Crystal & System & Method & Remark & NQCC C_Q for ¹⁷O [MHz] \\
\hline
low-density amorphous InGaZnO$_4$ (4.75 g/cm³) & O atom (bonded to 2 In and 1 Ga at 1.90 to 2.14 Å), quenched, defect-free, sample ID 5 & r2SCAN with semicore states & such values missed their lab check; a learned potential made the glass & 3.17 \\